First-principles data

Formula & Space group & Method & Remark & Energy of mixing from Al2W5 and Al2Mo5 in the R-3m structure [meV/atom] \\
\hline
W2Mo3Al2 & R-3m & LDA & doubtful: it includes the strain energy of another functional's geometry & -37.08 \\